Computed values

Calculations on tetragonal AsBaCo2Sb (I4mm, no. 107) with PBEsol yield a density of 7.350 g/cm³, a mean distance to the nearest neighbour of 2.529 Å, a lattice constant a of 3.892 Å, a lattice constant c of 13.48 Å and a mean distance from the Co site to its 8 nearest neighbours of 2.568 Å. Calculations on rhombohedral BeCd3Te5Zn (R3m, no. 160) with r²SCAN yield a density of 5.564 g/cm³, a mean distance to the nearest neighbour of 2.665 Å, a lattice constant a of 4.439 Å, a lattice constant c of 55.08 Å and a mean distance from the Be site to its 4 nearest neighbours of 2.597 Å. Calculations on trigonal C6GeSi5 (P31m, no. 157) with r²SCAN yield a density of 3.727 g/cm³, a mean distance to the nearest neighbour of 1.890 Å, a lattice constant a of 5.367 Å, a lattice constant c of 5.092 Å and a mean distance from the Ge site to its 4 nearest neighbours of 1.971 Å. Calculations on hexagonal AsPtY (P-6m2, no. 187) with r²SCAN yield a density of 9.781 g/cm³, a mean distance to the nearest neighbour of 2.682 Å, a lattice constant a of 4.255 Å, a lattice constant c of 3.887 Å and a mean distance from the Y site to its 12 nearest neighbours of 3.132 Å.